| Compound | Space group | Case | Theory | Result |
|---|---|---|---|---|
| intermetallic W₂RuPt | Pmmm, orthorhombic | - | DFT (LDA) | E_form -0.14 eV/atom |
| SrMnWO₆ (strontium manganese tungsten oxide) | P312, trigonal | - | DFT-PBEsol | E_form -2.37 eV/atom |
| intermetallic TiPd₂Ag₄ | C2/m, monoclinic | +1% [010] uniaxial strain | PET-OMat-S (machine-learned potential) | average volume per atom 16.7 A^3/atom |
| MgHfPd2 | Fm-3m | - | DFT (LDA) | E_form -0.72 eV/atom |